crystal & system & method & remark & Al 2p3/2 XPS peak position on a binding-energy scale zeroed at the adsorbate-free surface's vacuum level and calibrated with one measured line [eV] \\
\hline
a-Al$_2$O$_3$ (7.2 OH/nm²) & surface Al atom (bonded to 5 O, and to N of the adsorbate; 1.8 Å below the adsorbate-free surface's top heavy atom) beside intact adsorbed SiH2(NMe2)2, areal coverage of 0.90 per square nanometer & r2SCAN ΔSCF on r2SCAN+rVV10 geometries & its lab check passed, but had no case like this; one small patch, and a learned potential made the glass; the surface is metastable, as it has a lower form; its calibration, in a metal, may not carry over & 79.78 \\